- freestanding (-111)-oriented monoclinic Hf<sub>0.5</sub>Zr<sub>0.5</sub>O<sub>2</sub> (P21/c) thin film with a thickness of 6 cation layers, alternating Hf and Zr planes, 2 H<sub>2</sub>O adsorbed per 44 Å² cell on each surface: PBEsol on r2SCAN+rVV10 geometries (remark: not checked against measurements; sensitive to the arrangement of H) abs. face-to-face vacuum-level offset 0.04 eV
- free-standing rutile (P42/mnm) GeO<sub>2</sub>(100) slab with 6 cation layers, 2×2 surface unit cell, area 51 Å², H<sub>2</sub>O adsorbed on both sides, 3 on each: r2SCAN on r2SCAN+rVV10 geometries (remark: not checked against measurements; sensitive to the arrangement of H) abs. face-to-face vacuum-level offset 0.00 eV